{"formula": "Ga4MgYb", "sg": "No. 187", "xc": "r2SCAN", "ρλ figure of merit along the worst transport axis [×10⁻¹⁶ Ω m²]": 55.6}
{"formula": "Mg3IrCu2In3", "sg": "P-62m", "xc": "r2SCAN", "ρλ figure of merit along the worst transport axis [×10⁻¹⁶ Ω m²]": 20.1}
{"formula": "La2Rh4CuGa3", "sg": "P-4m2", "xc": "r2SCAN", "ρλ figure of merit along the worst transport axis [×10⁻¹⁶ Ω m²]": 47.2}
{"formula": "AlTi2Ge3", "sg": "No. 38", "xc": "r2SCAN", "ρλ figure of merit along the worst transport axis [×10⁻¹⁶ Ω m²]": 35.4}
{"formula": "AuPt2Y5", "sg": "No. 140", "xc": "r2SCAN", "ρλ figure of merit along the worst transport axis [×10⁻¹⁶ Ω m²]": 27.3, "charge-current spin polarization Pj [%]": -1}
{"formula": "Zn2V6C", "sg": "No. 189", "xc": "r2SCAN", "ρλ figure of merit along the worst transport axis [×10⁻¹⁶ Ω m²]": 23.2}
{"formula": "CuCo3Y2Ge4", "sg": "No. 115", "xc": "r2SCAN", "ρλ figure of merit along the worst transport axis [×10⁻¹⁶ Ω m²]": 39.7}
{"formula": "Zn2ZrMg", "sg": "No. 123", "xc": "r2SCAN", "ρλ figure of merit along the worst transport axis [×10⁻¹⁶ Ω m²]": 22.3}
{"formula": "Pt4CoLa7", "sg": "No. 8", "xc": "r2SCAN", "ρλ figure of merit along the worst transport axis [×10⁻¹⁶ Ω m²]": 34.2}
{"formula": "Rh3Sr4O10", "sg": "No. 139", "xc": "r2SCAN", "ρλ figure of merit along the worst transport axis [×10⁻¹⁶ Ω m²]": 269, "charge-current spin polarization Pj [%]": -50}
{"formula": "UIn2Te3", "sg": "No. 12", "xc": "r2SCAN+rVV10", "ρλ figure of merit along the worst transport axis [×10⁻¹⁶ Ω m²]": 110, "charge-current spin polarization Pj [%]": -6}
{"formula": "AlZn2AgSr", "sg": "No. 44", "xc": "r2SCAN", "ρλ figure of merit along the worst transport axis [×10⁻¹⁶ Ω m²]": 16.6}